{"compound": "Ca₂AuO₂I", "space_group": "R-3m, No. 166", "system": "+0.75% biaxial strain parallel to (10-10)", "method": "GGA-PBEsol", "threshold energy for strong absorption (10 per micrometer) [eV]": 3.118, "reflectivity R(λ = 589 nm) [%]": 17.93, "real part of the complex refractive index at 589 nm": 2.469, "imaginary refractive index (589 nm)": 0.000, "real part of the complex refractive index at 193 nm": 2.295, "imaginary refractive index (193 nm)": 1.495}
{"compound": "Ag₂CdGeS₄", "space_group": "Pmn2₁, No. 31", "method": "HSE", "threshold energy for strong absorption (10 per micrometer) [eV]": 3.284, "reflectivity R(λ = 589 nm) [%]": 20.68, "real part of the complex refractive index at 589 nm": 2.665, "imaginary refractive index (589 nm)": 0.076, "real part of the complex refractive index at 193 nm": 2.350, "imaginary refractive index (193 nm)": 1.374}
{"compound": "Ga₆As₅Sb", "space_group": "Pm, No. 6", "method": "r²SCAN", "threshold energy for strong absorption (10 per micrometer) [eV]": 2.003, "reflectivity R(λ = 589 nm) [%]": 39.90, "real part of the complex refractive index at 589 nm": 4.327, "imaginary refractive index (589 nm)": 0.648, "real part of the complex refractive index at 193 nm": 1.287, "imaginary refractive index (193 nm)": 2.680}
{"compound": "Ti₄Co₃IrBi₄", "space_group": "P-43m, No. 215", "method": "LDA+U", "threshold energy for strong absorption (10 per micrometer) [eV]": 1.559, "reflectivity R(λ = 589 nm) [%]": 61.48, "real part of the complex refractive index at 589 nm": 5.320, "imaginary refractive index (589 nm)": 3.912, "real part of the complex refractive index at 193 nm": 1.454, "imaginary refractive index (193 nm)": 2.089}
{"compound": "SrTiO₃", "space_group": "Imma, No. 74", "method": "B3PW91", "threshold energy for strong absorption (10 per micrometer) [eV]": 4.250, "reflectivity R(λ = 589 nm) [%]": 15.06, "real part of the complex refractive index at 589 nm": 2.268, "imaginary refractive index (589 nm)": 0.000, "real part of the complex refractive index at 193 nm": 1.957, "imaginary refractive index (193 nm)": 1.593, "experiment": "SrTiO3 (cubic, Pm-3m): refractive index 2.41 (mean index)"}
{"compound": "Cu2SiSe3", "space_group": "Cc", "method": "HSE", "threshold energy for strong absorption (10 per micrometer) [eV]": 2.085, "reflectivity R(λ = 589 nm) [%]": 31.63, "real part of the complex refractive index at 589 nm": 3.495, "imaginary refractive index (589 nm)": 0.492, "real part of the complex refractive index at 193 nm": 2.330, "imaginary refractive index (193 nm)": 1.508}
{"compound": "SiBr4", "space_group": "C2/c", "method": "rev-vdW-DF2", "threshold energy for strong absorption (10 per micrometer) [eV]": 4.186, "reflectivity R(λ = 589 nm) [%]": 11.20, "real part of the complex refractive index at 589 nm": 2.006, "imaginary refractive index (589 nm)": 0.000, "real part of the complex refractive index at 193 nm": 2.163, "imaginary refractive index (193 nm)": 0.977}
{"compound": "Sr₂TiPtO₆", "space_group": "Fm-3m, No. 225", "method": "HSE", "threshold energy for strong absorption (10 per micrometer) [eV]": 3.990, "reflectivity R(λ = 589 nm) [%]": 17.34, "real part of the complex refractive index at 589 nm": 2.427, "imaginary refractive index (589 nm)": 0.000, "real part of the complex refractive index at 193 nm": 2.305, "imaginary refractive index (193 nm)": 1.646}
{"compound": "BeMnS₂", "space_group": "I-42d, No. 122", "method": "mBEEF", "threshold energy for strong absorption (10 per micrometer) [eV]": 3.169, "reflectivity R(λ = 589 nm) [%]": 18.71, "real part of the complex refractive index at 589 nm": 2.525, "imaginary refractive index (589 nm)": 0.000, "real part of the complex refractive index at 193 nm": 2.429, "imaginary refractive index (193 nm)": 1.156}
{"compound": "AlB₂P₃", "space_group": "P6₃mc, No. 186", "method": "r²SCAN", "threshold energy for strong absorption (10 per micrometer) [eV]": 3.116, "reflectivity R(λ = 589 nm) [%]": 29.44, "real part of the complex refractive index at 589 nm": 3.368, "real part of the complex refractive index at 193 nm": 2.212, "imaginary refractive index (193 nm)": 3.331}
{"compound": "K2CaPbI6", "space_group": "Fm-3m", "method": "r²SCAN", "threshold energy for strong absorption (10 per micrometer) [eV]": 3.720, "reflectivity R(λ = 589 nm) [%]": 12.26, "real part of the complex refractive index at 589 nm": 2.078, "imaginary refractive index (589 nm)": 0.000, "real part of the complex refractive index at 193 nm": 1.948, "imaginary refractive index (193 nm)": 0.959}
{"compound": "In₃Al₃P₂As₄", "space_group": "P3m1, No. 156", "method": "GGA-PBEsol", "threshold energy for strong absorption (10 per micrometer) [eV]": 2.009, "reflectivity R(λ = 589 nm) [%]": 38.68, "real part of the complex refractive index at 589 nm": 4.188, "imaginary refractive index (589 nm)": 0.634, "real part of the complex refractive index at 193 nm": 1.093, "imaginary refractive index (193 nm)": 2.500}
{"compound": "Ca₂MgMoO₆", "space_group": "C2/m, No. 12", "method": "HSE", "threshold energy for strong absorption (10 per micrometer) [eV]": 4.197, "reflectivity R(λ = 589 nm) [%]": 14.38, "real part of the complex refractive index at 589 nm": 2.222, "imaginary refractive index (589 nm)": 0.000, "real part of the complex refractive index at 193 nm": 1.667, "imaginary refractive index (193 nm)": 0.728}
{"compound": "K₃Zn₂F₇", "space_group": "I4/mmm, No. 139", "method": "HSE", "threshold energy for strong absorption (10 per micrometer) [eV]": 8.408, "reflectivity R(λ = 589 nm) [%]": 3.095, "real part of the complex refractive index at 589 nm": 1.427, "imaginary refractive index (589 nm)": 0.000, "real part of the complex refractive index at 193 nm": 1.512, "imaginary refractive index (193 nm)": 0.000}
{"compound": "K2NiF4-type Ba₂SnO₄", "system": "+2% strain along the [110] axis, no transverse cell relaxation", "method": "HSE", "threshold energy for strong absorption (10 per micrometer) [eV]": 5.231, "reflectivity R(λ = 589 nm) [%]": 9.969, "real part of the complex refractive index at 589 nm": 1.923, "imaginary refractive index (589 nm)": 0.000, "real part of the complex refractive index at 193 nm": 2.342, "imaginary refractive index (193 nm)": 0.373}
{"compound": "orthorhombic CdTiO₃", "space_group": "Pnma, No. 62", "method": "r²SCAN", "threshold energy for strong absorption (10 per micrometer) [eV]": 3.001, "reflectivity R(λ = 589 nm) [%]": 21.56, "real part of the complex refractive index at 589 nm": 2.734, "imaginary refractive index (589 nm)": 0.000, "real part of the complex refractive index at 193 nm": 1.783, "imaginary refractive index (193 nm)": 1.176}